First-principles data

[r2SCAN+rVV10] a 6-atom Cu cluster on Si(111), with one CH3 on each top Si atom (remark: this method missed its lab check; reactions weren't searched for, so a lower one may exist): relative energy of the surface-bond-cleaving geometry versus the lowest-lying intact geometry = -4.47 eV